Within r²SCAN+U, SrCa2MnAsF5 (space group P6_3mc) is found to have a bulk modulus of 68 GPa. Within DFT (r2SCAN), BaPtI4 (space group I4/mcm) is found to have a bulk modulus of 24 GPa. Within DFT (r2SCAN), K2GeH6 (space group Fm-3m) is found to have a bulk modulus of 19 GPa. Ag2GaIO6 (space group R3) was studied in r²SCAN+rVV10, where its bulk modulus equals 117 GPa.